Calculated properties

According to LAK, AuSn₄ [I4₁/a, no. 88] (remark: doubtful: it includes the strain energy of another functional's geometry) has an energy relative to the Ccce structure of 30.72 meV/atom.